Simulation summary

According to sX-LDA, As₂BiInSe₂Te₄ (#6) (biaxially strained by -1.5% in the (001) plane) has a calculated E_gap of 0.25 eV.
At the DFT-PBEsol level, BaVAs2O8 (C2/m) (-0.5% biaxial strain in the (001) plane) shows a near-Fermi-level density of states (DOS, window half-width ≈ 0.4 eV) of 0.224 states/eV per atom, a spin polarization P close to the Fermi level of 95.98 %, a max. atomic spin moment ms of 0.745 Bohr magnetons, an energy relative to the unstrained structure of 0.415 meV per atom and an average in-plane stress (tensile positive) of -0.753 GPa.
At the r2SCANh level, H₂O₆P₂Zr (#164) (biaxially strained by +0.8% in the (0001) plane) shows a calculated lowest direct bandgap of 5.784 eV.
At the DFT-PBEsol level, AlB₄N₅ (#82) (remark: without LO-TO splitting) shows a highest-frequency Γ mode without LO–TO splitting of 1034 cm^-1.
At the optPBE-vdW level, HfZr2S5Te (P1) (+2% biaxial strain in the (001) plane, other dimensions held) shows a calculated lowest direct bandgap of 1.240 eV.
According to SCAN, CaGeO₈Se₂ (#166) (lattice parameters set to CaGeS₂O₈ values) has a reciprocal of the direction-averaged inverse hole effective mass of 1.681 mₑ.
At the DFT-HSE06 level, CaO₆Y₂Zr (#146) shows a lattice parameter a of 5.696 Å, a cell length c of 14.97 Å, a theoretical density of 4.796 g/cm^3, a mean nearest-neighbour (NN) spacing of 2.154 Å, a minimum distance from Ca to its nearest neighbors of 2.292 Å and a maximum distance from Ca to its first-shell neighbors of 2.478 Å.
At the DFT (LDA) level, BaF₆Ni (#166) shows a volume of 12.5 A^3/atom.
At the DFT-PBEsol level, ZrCu2Si (P63/mmc) shows a near-Fermi-level density of states (DOS, window half-width ≈ 0.2 eV) of 0.177 states/eV per atom.
At the SevenNet-0 (machine-learned potential) level, Al₂C₅Mo₂W (#160) shows a formation energy of 0.11 eV atom⁻¹.
At the rev-vdW-DF2 level, Ti2PtS6 (P-3m1) shows an elastic constant C33 of 37.57 GPa, an elastic constant C44 of 18.40 GPa and a Hill-averaged Poisson ratio of 0.212.
According to rVV10, W2ReS6 (P-6m2) has a formation energy of -0.70 eV atom⁻¹.
At the r2SCAN+rVV10 level, 1T-NbS₂ (#164) (+2.4% axial strain in the [11̄00] direction) shows a near-Fermi-level density of states (DOS, window half-width ≈ 0.2 eV) of 0.616 states/eV per atom and a mean Fermi speed of 4.487 10⁵ m/s.
At the DFT (LDA) level, AuNiP (#129) (remark: doubtful: the cell is unstable against strain in DFT) shows an elastic constant C11 of 195.4 GPa, an elastic constant C12 of 155.9 GPa, an elastic constant C13 of 159.8 GPa, an elastic constant C33 of 302.1 GPa and an elastic constant C44 of -41.81 GPa.
According to MACE-MPA-0+D3(BJ) (machine-learned potential), Cu₂Se₃Si (#9) (biaxially strained by +1.5% in the (010) plane) has a volume of 20.6 A^3/atom.
According to DFT-r2SCAN, As₂CuU (#129) (biaxially strained by +1.5% in the (001) plane) (remark: doubtful: differences from other cells or methods may come from unequal k-meshes, smearings or other settings) has a max. atomic spin moment ms of 2.239 Bohr magnetons.